Calculations on F in place of O in a stack of (010) monoclinic HfO₂ between (001) TiN electrodes (in monoclinic HfO₂, 9.9 Å from the outermost electrode layer at interface 1, site with 3 Hf nearest neighbours, areal density 9.4×10¹³ cm⁻²) with r2SCAN meta-GGA (remark: one site in one model; not checked against measurements) yield a formation energy at the electrode's Fermi level (against F2 molecules and O2 molecules) of 1.03 eV.